DFT results

(101) surface of α-cristobalite SiO2 with 4.9 Q³ silanols/nm², band of the rock of CH3 bonded to Si (mixed with the antisymmetric Si-C stretch of CH3 bonded to Si; the 2nd highest in wavenumber of 3 such; 2 modes per cell) at the reacting site before the step O-SiMe3* + Al2Me6 → O-Al2Me5* + SiMe4 (earlier: SiMe3(NMe2) binds at O-H and loses NMe2 as HNMe2), cell covering 1.6 square nanometres | r2SCAN+rVV10 (remark: such values missed their lab check in r2SCAN+rVV10) | mean harmonic wavenumber weighted by IR intensity 764 cm⁻¹ | harmonic band position after H → D exchange 621 cm⁻¹
inward migration of F at the Ni-terminated (100) surface of δ-Ni2Si, b < a < c, 1.9 F/nm², surface to ≤ 2.15 Å subsurface, most stable sites | BEEF-vdW on rescaled rev-vdW-DF2 geometries (remark: not checked against measurements; the saddle leads to a state with a displaced host atom) | ZPE-uncorrected overall barrier 3.71 eV